[RPBE//r2SCAN+rVV10] Si(100)-(2×1), with one Cl on each dimer atom, etch step (*Si)2SiCl2 → the surface without it + SiCl2(g) (SiCl2 leaving; once the site has reacted with 1 HCl), 1.18 nm² cell (remark: r2SCAN+rVV10 missed its lab check on desorption; includes the strain of a crowded layer): energy change of reaction through to fully separated products = 1.14 eV, E_des of the gaseous product = -0.44 eV
[PBEsol on HSE06 geometries] HfZrO₄ [No. 7], La at the Zr position, polar orthorhombic phase, Hf and Zr in alternate (001) planes, charge 0, spin 1/2, about C1 symmetry, nucleus: Zr with 7 O at 2.02 to 2.28 Å, 2.12 Å from the atom with the most spin (remark: a lower, rearranged state exists; the isotropic part lacks core polarization): Zr-91 spin-dipolar hyperfine constant A_dip (A∥ = A_iso + 2A_dip) = -0.94 MHz
[RPBE ΔSCF on r2SCAN+rVV10 geometries] CoSi₂(111) (bare, Si-Co-Si termination), Cl atom (in Cl3Ge; bonded to Ge; one of 2 alike) of reacted GeCl4 (split into Cl3Ge (on Co and Si) and Cl (on Co and Si)), θ = 0.91 nm⁻² (remark: not checked against measurements; other products may be lower): chemical shift of the chlorine 2p3/2 binding energy relative to chlorine bonded to germanium in GeCl₄ vapour, corrected by adding the work function of the adsorbate-free surface = -2.84 eV
[HSE06 on r2SCAN geometries] a-InGaZnO₄, O atom (bonded to 1 In and 3 Ga; 3.83 Å from the defect) at interstitial H (charge -1; as H on metal; nearest metals Zn at 1.6 Å, Ga at 1.7 Å, Zn at 3.0 Å, Zn at 3.2 Å and Ga at 3.3 Å) (remark: such values missed their lab check; a learned potential made the glass; usually not the lowest form at this charge): nuclear quadrupole coupling constant C_Q of ¹⁷O = 1.98 MHz
[PBEsol on r2SCAN geometries] ZnS [P63mc], slip by [0001] on (10-10), between atomic planes 2.20 Å apart (remark: not checked against measurements; a relaxation didn't converge; the crystal came apart on this path, so it's no barrier to slip): unstable stacking energy, atoms relaxed only perpendicular to the fault plane = 1432 mJ/m²
[transition-state theory on r2SCAN+rVV10] amorphous organosilicate dielectric (SiCOH) averaging 0.67 methyl groups per silicon atom (simulated as Si₂₇C₁₈O₄₅H₅₄), reaction Si-O + HCl → Si-Cl + H-O of one molecule with one Si-O bond, site selected as typical, Si–O distance 1.62 Å, first shell of 4 O for the attacked Si and 2 Si for the leaving O, Si–O–Si = 139° (remark: not checked against measurements; the glass is a bond-switching model; rough, as the saddle's unstable mode wasn't resolved; no tunnelling or back reaction): pre-exponential factor including the ZPE term at 25 °C (log10 of the value in s⁻¹) = 11.2, log10 of the rate constant in s⁻¹ from the pre-reaction complex at 400 °C = -0.8, log₁₀ k_eff (effective rate per bond in s⁻¹, equilibrium with 1 bar gas, 400 °C) = -4.9, pre-exponential factor including the ZPE term at 400 °C (log10 of the value in s⁻¹) = 11.5, log10 of the rate constant in s⁻¹ from the pre-reaction complex at 900 °C = 4.5, log₁₀ k_eff (effective rate per bond in s⁻¹, equilibrium with 1 bar gas, 900 °C) = -0.5
[PBEsol] wurtzite AlN alloyed with Lu at 16.7% of the cation sites, film orientation (0001), +2% biaxial strain, Al₄₀Lu₈N₄₈ simulation cell, one quasi-random structure (remark: not checked against measurements): low-frequency dielectric constant for E ⊥ c, clamped cell = 9.45, static relative permittivity ε_r along c at constant strain = 12.37
[B2GP-PLYP-D3(BJ)//ωB97X-D3(BJ)] gas-phase dissociative electron attachment e⁻ + InH2(hmds) → InH2 + hmds⁻, hmds: bis(trimethylsilyl)amido (remark: not checked against measurements): thermochemical threshold E_th(0 K) = 1.06 eV